Computed values

At the r2SCAN ΔSCF level, a W atom (bonded to 2 O at 2.10 to 2.18 Å and 8 W at 2.66 to 3.21 Å; bonded to the added O; in the electrode's outer plane) at interstitial O (1.2 Å outside the electrode's outer plane) in a stack of W(110)/amorphous SiO₂/W(110) with an excess of 1.8 O atoms nm⁻² (remark: atoms' shifts narrowly missed their lab check; one small model of the interface; the stack has a lower, rebuilt form) shows a core-level W 4f7/2 binding energy (from the Fermi level, calibrated to one measured line) of 31.45 eV and a core-level W 4f binding-energy shift (relative to the mean line inside the electrode without the defect) of 0.34 eV.

At the r2SCAN ΔSCF on r2SCAN+rVV10 geometries level, a surface W atom (bonded to 10 W, and to C of the adsorbate; level with the adsorbate-free surface's top heavy atom; one of 3 alike) beside reacted CF2 (split into CF (on W) and F (on W)) on W(110) (clean surface) (coverage 0.88 × 10¹⁴ cm⁻²) (remark: its lab check passed, but had no case like this; other products may be lower) shows a core-level W 4f7/2 binding energy (from the Fermi level, calibrated to one measured line) of 31.18 eV, a core-level W 4f7/2 binding-energy shift (relative to the substrate's own line) of -0.21 eV, an initial-state part of the W 4f7/2 shift (relative to the substrate's own line) of -0.12 eV and a final-state (screening) part of the W 4f7/2 shift (relative to the substrate's own line) of -0.09 eV.

According to r2SCAN ΔSCF on r2SCAN+rVV10 geometries, a W atom (in Cl5W; bonded to 5 Cl, and to O of the surface) of reacted WCl6 (split into Cl5W (on O and Zr) and Cl (on Zr)) on bare monoclinic-phase ZrO₂ (-111) substrate (coverage 0.75 × 10¹⁴ cm⁻²) (remark: its lab check passed, but had no case like this; its calibration, in a metal, may not carry over; other products may be lower; less sure, as electrons probably drifted into a level that the hole pulls down; functionals disagree widely; less sure for a transition metal in a compound) has a core-level W 4f7/2 binding energy (from the vacuum level of the adsorbate-free surface, calibrated to one measured line) of 41.23 eV.

At the r2SCAN ΔSCF on r2SCAN+rVV10 geometries level, a W atom (in Cl4W; bonded to 4 Cl, and to O of the surface) of the adsorbed product of the step O-H* + WCl5 → O-WCl4* + HCl on hydroxylated α-Al2O3(0001), with 15.3 bridging OH per nm² (coverage 0.73 per nm²) (remark: its lab check passed, but had no case like this; its calibration, in a metal, may not carry over; the product may have lower forms; less sure, as electrons probably drifted into a level that the hole pulls down; about the mean of a spin-split line; less sure for a transition metal in a compound) shows a core-level W 4f7/2 binding energy (from the vacuum level of the adsorbate-free surface, calibrated to one measured line) of 39.19 eV.

At the PBEsol ΔSCF on r2SCAN geometries level, a W atom (bonded to 1 N at 2.08 Å, 1 O at 2.37 Å and 6 W at 2.65 to 3.23 Å; bonded to the added N; in the electrode's outer plane) at N on O's site (1.3 Å outside the electrode's outer plane) in a stack of amorphous HfO2 between W(110) electrodes with 6.2 more O per nm² (remark: atoms' shifts narrowly missed their lab check; one small model of the interface; the stack has a lower, rebuilt form) shows a core-level W 4f7/2 binding energy (from the Fermi level, calibrated to one measured line) of 31.36 eV, a core-level W 4f binding-energy shift (relative to the mean line inside the electrode without the defect) of 0.24 eV, an initial-state part of the W 4f shift (relative to the mean line inside the electrode without the defect) of 0.36 eV and a final-state (screening) part of the W 4f shift (relative to the mean line inside the electrode without the defect) of -0.12 eV.

According to LAK ΔSCF on r2SCAN geometries, a W atom (bonded to 1 O at 2.09 Å, 6 W at 2.50 to 3.14 Å and 1 La at 3.41 Å; bonded to the added La; in the electrode's outer plane that the polarization points towards) at La on Hf's site (2.4 Å into the orthorhombic Hf0.5Zr0.5O2 from the electrode's outer plane that the polarization points towards) in a stack of W(001)/orthorhombic Hf₀.₅Zr₀.₅O₂/W(001) stack (remark: atoms' shifts narrowly missed their lab check; one small model of the interface) has a core-level W 4f7/2 binding energy (from the Fermi level, calibrated to one measured line) of 31.10 eV and a core-level W 4f binding-energy shift (relative to the mean line inside the electrode without the defect) of 0.09 eV.

According to PBEsol ΔSCF on r2SCAN+rVV10 geometries, a W atom (in C8H20N3W; bonded to 3 N, and to N of the surface) of the adsorbed product of the step N-W(NtBu)2(NMe2)* + NH3 → N-W(NtBu)2(NH2)* + HNMe2 (earlier: W(NtBu)2(NMe2)2 binds at N-H and loses NMe2 as HNMe2) on NH₂/NH-terminated β-Si₃N₄(0001) with 6.0 NH₂ nm⁻² and 6.0 NH nm⁻² (coverage 0.67 × 10¹⁴ cm⁻²) (remark: its lab check passed, but had no case like this; its calibration, in a metal, may not carry over; the product may have lower forms; less sure for a transition metal in a compound) has a core-level W 4f7/2 binding energy (from the vacuum level of the adsorbate-free surface, calibrated to one measured line) of 37.17 eV.

At the RPBE ΔSCF on r2SCAN+rVV10 geometries level, a W atom (bonded to 5 Cl, and to 2 Si and 2 Ti of the surface) of intact adsorbed WCl5 on pristine (001) facet of C54-type TiSi₂ (coverage 0.64 × 10¹⁴ cm⁻²) (remark: its lab check passed, but had no case like this; the thin slab distorts; the surface is metastable, as it has a lower form; its calibration, in a metal, may not carry over; at best metastable, as a reacted form is lower; about the mean of a spin-split line; less sure for a transition metal in a compound) shows a core-level W 4f7/2 binding energy (from the Fermi level, calibrated to one measured line) of 31.72 eV.

According to r2SCAN ΔSCF on r2SCAN+rVV10 geometries, a W atom (in Cl3W; bonded to 3 Cl, and to 6 Al of the surface) of the adsorbed product of the step WCl4* → WCl3* + Cl* (earlier: WCl5 dissociates at its bond to Cl) on Al(111) (clean surface) (coverage 0.91 × 10¹⁴ cm⁻²) (remark: its lab check passed, but had no case like this; its calibration, in a metal, may not carry over; the product may have lower forms; less sure for a transition metal in a compound) has a core-level W 4f7/2 binding energy (from the Fermi level, calibrated to one measured line) of 30.73 eV.